{"compound": "In2BP3", "space_group": "Imm2", "method": "MACE-MPA-0+D3(BJ) (machine-learned potential)", "lowest optical phonon at the zone centre (negative if imaginary) [cm⁻¹]": 59.25}